Calculated properties

Calculations on indium oxyhydroxide (InO(OH)) (Pmn2_1) with r2SCAN yield a depth of the self-trapped hole's level of 1.68 eV and a hole self-trapping energy of 0.57 eV. Calculations on LaNi2Si (Cmcm) (slab: large) with r2SCAN yield an adsorption energy of O by r2SCAN of -2.09 eV. With r2SCANh, we obtain for HgZn15Ti16O48 (R3) a net magnetic moment of 0.00 μB per atom. Calculations on K3SmSb2O6 (P-3m1) with r2SCAN yield a formation energy of -2.15 eV per atom. Calculations on the (001) YMoC2 surface (Pnma) with r2SCAN yield a work function of 4.43 eV. Calculations on Y16SiC7S8 (P-1) with HSE06 yield a formation energy of -1.44 eV per atom. Calculations on the (10-1) surface of Ca2Zn3Ga (Cm) with r2SCAN yield a surface energy of 0.97 J/m². Calculations on Sc2TeS2 (Immm) with the study of doping limits (r2SCAN+rVV10, against HSE06's band edges) yield a n-type doping limit below the conduction-band bottom of -0.24 eV, a p-type doping limit above the valence-band top of 0.40 eV and a higher doping limit of 0.40 eV. With r2SCAN+rVV10, we obtain for La5C2I9 (P-1) a shear modulus of 13 GPa and a Young's modulus of 32 GPa. Calculations on LiIn7Si4F24 (P-43m) with PBE0 yield a net magnetic moment of 0.00 μB per atom. Calculations on the point defect Fe_Ge in ordered Ge0.75Si0.25 (P-4m2) with r2SCAN, against HSE06's band edges yield a defect's acceptor level, above the valence-band top of 0.31 eV and a defect's deepest level, from the nearer band edge of 0.31 eV. Calculations on famatinite Cu3SbS4 with r2SCAN+rVV10 yield a shear modulus of 29 GPa and a Young's modulus of 79 GPa.